Within PET-OMAD-S (machine-learned potential), P_Ge (next to 3 Ge and 1 Si) in SiGe (space group Imm2, no. 44) (biaxially strained by -1% in the (001) plane ({10-10} in parent hexagonal indices), 1 out of 16 replaced) is found to have a substitution energy E_sub of 0.25 eV.

Zn2HgCd2Se3S2 (space group Cm, no. 8) was studied in PBE, where its theoretical density equals 5.526 g cm⁻³, its mean distance to the closest neighbouring atom equals 2.500 Å, its cell parameter a equals 13.74 Å, its b-axis length equals 4.162 Å, its c equals 10.28 Å and its cell angle beta (conventional cell) equals 118.8 degrees.